Calculated properties

HSE06 on r2SCAN geometries gives the recoil ejection of H from the surface of OH-covered a-HfO₂ (6.7 per nm²) (kick along the outward normal to the H atom, which has 1 H-O bond to the surface and is outermost, 1.19 nm² cell at 0 K) (remark: not checked against measurements; a learned potential made the glass) a frozen-atom removal energy (to take neutral H far away with every atom frozen) of 5.14 eV.

PBEsol ΔSCF on r2SCAN+rVV10 geometries gives a C atom (in C4H12NO3Si; bonded to 2 H, N and C) of the adsorbed product of the step O-SiH2(NEt2)* + O3 → O-SiH2(NEtCHMe-OOOH)* (earlier: SiH2(NEt2)2 binds at O-H and loses NEt2 as HNEt2) on (101) face of alpha-cristobalite SiO₂ carrying 4.9 hydroxyls per square nanometre as single silanols (coverage 0.61 per nm²) (remark: its lab check passed, but had no case like this; the product may have lower forms) a core-level C 1s binding energy (from the vacuum level of the adsorbate-free surface, calibrated to one measured line) of 291.39 eV.